Computed values

- Hf2Ni2Sn [P4/mbm, #127]: RPBE (remark: not checked against measurements; the phonons aren't converged; the lattice has imaginary phonons at 295 K in one or more functionals) product of bulk resistivity and electron mean free path for current along a, with constant mean free path 37.6 ×10⁻¹⁶ Ω m², ρ₀λ product along c (constant mean free path approximation) 8.38 ×10⁻¹⁶ Ω m², product of bulk resistivity and electron mean free path, averaged over current directions, with constant mean free path 17.4 ×10⁻¹⁶ Ω m²
- amorphous Si3N4 with 4.3 NH2 and 4.3 NH per nm², reaction N-H* + Hf(NMe2)4 → N-Hf(NMe2)3* + HNMe2 (first ligand exchange), 1.16 nm² cell: RPBE//r2SCAN+rVV10 (remark: not checked against measurements; its edge-sharing tetrahedra may be unusually reactive; one patch of a glass that a learned potential made) ΔE_rxn from the separated reactants to the separated products 0.30 eV, reaction energy ΔE, separated reactants → adsorbed products (before desorption) 1.03 eV, energy required to desorb the gaseous product -0.72 eV
- planar-constrained hexagonal h-AlN with 33.3% of the cations replaced by In, epitaxially strained to the (0001) plane of the wurtzite phase at +1% biaxial strain, single Al32In16N48 SQS: GGA-PBEsol (remark: not checked against measurements) ΔE relative to the wurtzite film 429.3 meV per formula unit
- low-density a-InGaZnO4 (ρ = 4.75 g/cm³), Zn atom (bonded to 4 O; 2.69 Å from the defect) at an O vacancy holding one H (charge -1; as H on metal; the missing O was bonded to 2 In and 1 Ga; nearest metals Ga at 1.8 Å, In at 2.2 Å, Zn at 2.7 Å, Ga at 3.0 Å and In at 3.2 Å): r2SCAN meta-GGA (remark: not checked against measurements; a learned potential made the glass; it may ionize in a larger cell; metals trap two of the electrons, and in HSE06 such forms are almost never as stable as charge +1; without the cell's charged background, about 0.2 eV higher per unit of positive charge; with the core hole its sign may differ) initial-state ΔBE(Zn 1s) vs. the Zn mean in the defect-free film -0.45 eV, change in the atom's initial-state Zn 1s binding energy on introducing the defect 0.19 eV
- reaction Ti(CH3)* + H* → Ti* + CH4* on N/Ti-terminated TiN(100): RPBE//rev-vdW-DF2 (remark: this method puts whole depositions too far uphill) reaction energy with each species adsorbed separately -0.23 eV
- sinoite (disilicon dinitride oxide), O vacancy (V_{O}), charge -1, spin 1/2, about C1 symmetry, nucleus: Si with 1 O at 1.63 Å and 3 N at 1.72 to 1.74 Å, 4.85 Å from the atom with the most spin: DD-PBE0 on HSE06 geometries Voronoi atomic spin population ρ 0.010 electrons
- zincite (zinc monoxide), Zn-site Au (Au_{Zn}), q = -1, with off-site relaxation of the gold atom: HSE06 hybrid DFT minimum gold–oxygen separation within the combined coordination environment of Au and its starting site 2.05 Å, longitudinal spring constant between gold and its nearest oxygen atom among the neighbors of its relaxed and initial positions 11.4 eV/Å², interatomic distance from Au to its 2nd nearest O among the neighbours of Au and of its original site 2.07 Å, k_stretch(Au–O) for the 2nd nearest O neighbouring Au or its starting site 10.4 eV/Å², minimum gold–zinc separation within the combined coordination environment of Au and its starting site 2.59 Å, longitudinal spring constant between gold and its nearest zinc atom among the neighbors of its relaxed and initial positions 4.2 eV/Å²
- gas-phase reaction Pt(dmap)2 + H2O → Pt(OH)(dmap) + Hdmap, dmap: 1-dimethylamino-2-propoxo: transition-state theory on CCSD(T)//PBE0-D3(BJ) (remark: not checked against measurements; the saddle lies below the separated products; the barrier from the reactants' complex may be much higher) log10(k′/s⁻¹), with k′ the pseudo-first-order rate constant at 100 Pa co-reactant and 200 °C -11.6, log10(k′/s⁻¹), with k′ the pseudo-first-order rate constant at 100 Pa co-reactant and 300 °C -7.8, log10(k′/s⁻¹), with k′ the pseudo-first-order rate constant at 100 Pa co-reactant and 400 °C -5.7
- reaction Ir(MeCp)(cod)* → Ir(cyclo[CCH2CH2CHCHCH2CH2CH])(MeCp)* + H* on Ir(111) precovered with 0.6 (MeCp) per nm², 1.61 nm² cell, cod: 1,5-cyclooctadiene: r2SCAN+rVV10//rev-vdW-DF2 (remark: the same calculation in rev-vdW-DF2 missed its lab check on clean surfaces' barriers) ETS − EIS, with the adsorbed reactant as initial state 0.33 eV
- gaseous FeF2(CO)⁺, sextet, cation of: carbonyldifluoroiron: B2GP-PLYP-D3(BJ)//ωB97X-D3(BJ) electronic energy difference E(quartet) − E(sextet) 0.51 eV
- gas-phase dipolar dissociation e⁻ + CF3OCHF2 → CHF2O⁻ + CF3⁺ + e⁻, parent molecule: difluoromethyl trifluoromethyl ether: r2SCAN-D4//ωB97X-D3(BJ) (remark: not checked against measurements) thermodynamic threshold energy at 0 K 9.61 eV
- the reaction AlH3Cl* → AlH3* + Cl* on Ru(0001): rev-vdW-DF2 (remark: DFT didn't follow the whole path) Al–Cl distance in the transition state, breaking bond 2.46 Å, rigid-slab imaginary frequency at the first-order saddle point, given as a positive number 81 cm-1, net Bader charge on the adsorbate in the activated complex 0.06 e, ZPE correction to Ea,fwd -0.03 eV
- diamond cubic elemental silicon, O–Pt defect pair (O_{i}–Pt_{Si}), charge 0, Cs symmetry, local vibrational mode: the 2nd highest of 2, mostly of atoms other than the defect's O: PBEsol at r2SCAN's lattice vibrational wavenumber in the harmonic approximation using a cell with 64 sites and a single k point 571 cm-1
- iridium monosilicide [Pnma, #62], Si vacancy (V_{Si}): r2SCAN meta-GGA (remark: this method missed its lab check on diffusion in compounds; the perfect crystal would probably distort at 0 K; the crystal distorts easily, so it may depend on the cell; may not be converged with the cell's size) effective defect formation energy in the stoichiometric compound at 300 °C 1.94 eV
- 4H-carborundum, vacancy–Mg defect pair (V_{Si}–Mg_{Si}), 4H polytype, charge +1, spin 3/2, on the quasi-cubic site of Si and the quasi-cubic site of Si, about C1 symmetry, nucleus: Mg with 4 C at 2.10 to 2.49 Å, part of the defect, 3.6 Å from the atom with the most spin: r2SCAN on HSE06 geometries (remark: a state with opposed spins is lower; the ground state is unsure) e²qQ/h for ²⁵Mg -14.8 MHz, Voronoi atomic spin population ρ 0.048 electrons
- gas-phase dissociation Y(OMe) → Y + OCH3: CCSD(T)//ωB97X-D3(BJ) (remark: not checked against measurements; an atom's spin-orbit lowering may be too small) bond cleavage energy at 0 K 5.31 eV